Simulation summary

Crystal	System	Theory	Remark	Result
CH3CH2CH2CH(ads) → CH3CH2CH2C(ads) + H(ads) on Al-terminated RuAl(100)	-	r2SCAN+rVV10//rev-vdW-DF2	not checked against measurements	ΔE of reaction with adsorbates at infinite separation 0.81 eV
decomposition of surface-bound SiFCH3 to surface-bound SiCH3 and fluorine adatom on Mo(110)	-	RPBE//rev-vdW-DF2	not checked against measurements	ΔE of reaction with adsorbates at infinite separation -0.55 eV
amorphous Ta2O5 with 4.7 OH per nm²	reaction [C6H5N]H* + Ru(EtCp)2 → [C6H5N]Ru(EtCp)* + EtCpH (Ru(EtCp)2 = bis(ethylcyclopentadienyl)ruthenium) at a full inhibitor layer of aniline (bound by aniline + OH* → C6H6N* + H2O; 3.9 per nm²), 1.27 nm² cell	r2SCAN+rVV10	not checked against measurements; a spectator ligand has slipped on or left its metal; one patch of a glass that a learned potential made; the slab has a lower form	ΔE_rxn (separated reactants → adsorbed products) 2.48 eV
loss of the CH3CH(CH2)CH3 ligand from Al(CH3CH(CH2)CH3)(CH3)* to form Al(CH3)* and CH3CH(CH2)CH3* on the Al-terminated (110) surface of Al3Ta	-	optB88-vdW//rev-vdW-DF2	this method puts whole depositions too far uphill	ΔE of reaction with adsorbates at infinite separation 0.22 eV